compound  system  method  remark  thermodynamic threshold (T = 0 K) [eV]
the gas-phase dissociative ionization e⁻ + MoCp(OMe) → Mo(OMe)⁺ + Cp + 2 e⁻  -  ωB97M-V//ωB97X-D3(BJ)  not checked against measurements  11.31
gas-phase dissociative electron attachment e⁻ + SnMeF3 → SnF3⁻ + CH3  -  PBE0-D3(BJ)//ωB97X-D3(BJ)  not checked against measurements  -1.06
the gas-phase ion-pair formation e⁻ + HCOOH → HCO⁺ + OH⁻ + e⁻  parent molecule: formic acid  r²SCAN-D4//ωB97X-D3(BJ)  not checked against measurements  11.37
gas-phase ion-pair formation e⁻ + ZrCl2(NMe2) → ZrCl(NMe2)⁺ + Cl⁻ + e⁻  -  B2GP-PLYP-D3(BJ)//ωB97X-D3(BJ)  not checked against measurements  8.10
the gas-phase dissociative ionization e⁻ + BBr2I → BBr2⁺ + I + 2 e⁻  -  ωB97M-V//ωB97X-D3(BJ)  not checked against measurements  10.40
gas-phase dissociative ionization e⁻ + RhMe(CO)4 → RhMe(CO)3 + CO⁺ + 2 e⁻  -  B2GP-PLYP-D3(BJ)//ωB97X-D3(BJ)  not checked against measurements  14.76
gas-phase DI channel e⁻ + GeCl4 → 2e⁻ + GeCl3⁺ + Cl  -  CCSD(T)//ωB97X-D3(BJ)  not checked against measurements  12.27
gas-phase dissociative electron attachment e⁻ + Mo(CO)4(SMe2) → Mo(CO)3(SMe2)⁻ + CO  -  PBE0-D3(BJ)//ωB97X-D3(BJ)  not checked against measurements  0.71
O⁻ formation from gaseous IrOBr4 by electron-induced ion-pair dissociation, leaving IrBr4⁺  -  ωB97M-V//ωB97X-D3(BJ)  not checked against measurements  10.31
gas-phase dissociative ionization e⁻ + SiMe3I → SiMe3 + I⁺ + 2 e⁻  -  r²SCAN-D4//ωB97X-D3(BJ)  not checked against measurements  13.80
the gas-phase ion-pair formation e⁻ + CH2ClBr → CH2Br⁺ + Cl⁻ + e⁻  -  PBE0-D3(BJ)//ωB97X-D3(BJ)  not checked against measurements  8.53
electron-induced heterolytic dissociation Al(GeH3)Cl2 → AlCl2⁻ + GeH3⁺ in the gas phase  -  B2GP-PLYP-D3(BJ)//ωB97X-D3(BJ)  not checked against measurements  8.62
electron-induced dipolar dissociation of gaseous HfCl3(OAc) into HfCl3⁺ and OAc⁻  -  B2GP-PLYP-D3(BJ)//ωB97X-D3(BJ)  not checked against measurements  10.34
electron-induced breakup of a free V(O)H2 molecule into structurally rearranged VH2⁺, a neutral oxygen atom and 2 outgoing electrons  -  CCSD(T)//ωB97X-D3(BJ)  not checked against measurements; a large triples correction  13.54
gas-phase dissociative ionization e⁻ + InMe2Cl → InMe2 + Cl⁺ + 2 e⁻  -  r²SCAN-D4//ωB97X-D3(BJ)  not checked against measurements  17.32
the gas-phase dissociative ionization e⁻ + SiH3(NEtMe) → SiH3⁺ + NEtMe + 2 e⁻  -  PBE0-D3(BJ)//ωB97X-D3(BJ)  not checked against measurements  11.79
the gas-phase dissociative ionization e⁻ + SbH2(SiH3) → SbH2 + SiH3⁺ + 2 e⁻  -  r²SCAN-D4//ωB97X-D3(BJ)  not checked against measurements  10.65
allyl cation formation by electron impact in the gas phase (e + Rh(C3H5) → C3H5⁺ + Rh + 2e)  -  r²SCAN-D4//ωB97X-D3(BJ)  not checked against measurements; a ground state's spin is unsure; an atom's spin-orbit lowering may be too small  11.30
gas-phase DI channel e⁻ + FeH(CO)2 → 2e⁻ + Fe(CO)2⁺ + H  -  B2GP-PLYP-D3(BJ)//ωB97X-D3(BJ)  not checked against measurements; a ground state's spin is unsure; spin-contaminated  8.43
the gas-phase ion-pair formation e⁻ + TaCl2(NH2) → TaCl(NH2)⁺ + Cl⁻ + e⁻  -  PBE0-D3(BJ)//ωB97X-D3(BJ)  not checked against measurements; a ground state's spin is unsure  8.44
the gas-phase dissociative electron attachment e⁻ + ZnMe(OAc) → ZnMe⁻ + OAc  -  r²SCAN-D4//ωB97X-D3(BJ)  not checked against measurements  3.47
ionizing electron–SiCl2(NH2) collision producing SiCl2 + NH2⁺ + 2e in the gas phase  -  B2GP-PLYP-D3(BJ)//ωB97X-D3(BJ)  not checked against measurements  13.85
H⁻ formation from gaseous CH2FO by electron-induced ion-pair dissociation, leaving HCOF⁺  parent molecule: fluoromethoxy radical  r²SCAN-D4//ωB97X-D3(BJ)  not checked against measurements  11.98
ionizing collision of an electron with a free SiF2(OH)2 molecule producing SiF(OH)2 + F⁺ + 2e  -  B2GP-PLYP-D3(BJ)//ωB97X-D3(BJ)  not checked against measurements  24.35
electron-impact cracking of Mo(CO)5(N2) gas to Mo(CO)5⁺ + N2 + 2e⁻  -  r²SCAN-D4//ωB97X-D3(BJ)  not checked against measurements  9.41
the gas-phase dissociative electron attachment e⁻ + MoCl3(PMe3) → MoCl2(PMe3)⁻ + Cl  -  B2GP-PLYP-D3(BJ)//ωB97X-D3(BJ)  not checked against measurements; a ground state's spin is unsure  2.87
the gas-phase dissociative ionization e⁻ + WHCl2 → WHCl + Cl⁺ + 2 e⁻  -  ωB97M-V//ωB97X-D3(BJ)  not checked against measurements  17.51
gas-phase dissociative electron attachment e⁻ + Si(vinyl)F3 → SiF3⁻ + C2H3  -  r²SCAN-D4//ωB97X-D3(BJ)  not checked against measurements  2.13
Cl⁻ formation from gaseous TiCl2Br2 by electron-induced ion-pair dissociation, leaving TiClBr2⁺  -  B2GP-PLYP-D3(BJ)//ωB97X-D3(BJ)  not checked against measurements  9.03
SbOBr2⁻ + Br dissociation channel of electron attachment to an isolated SbOBr3 molecule  -  CCSD(T)//ωB97X-D3(BJ)  not checked against measurements  -1.91
the gas-phase dissociative electron attachment e⁻ + [InI3]2 → InI3⁻ + InI3  -  B2GP-PLYP-D3(BJ)//ωB97X-D3(BJ)  not checked against measurements  -1.13
gas-phase negative ion formation via e⁻ + RuFCl2 → RuFCl + Cl⁻  -  B2GP-PLYP-D3(BJ)//ωB97X-D3(BJ)  not checked against measurements; an electronic state is unsure  -1.19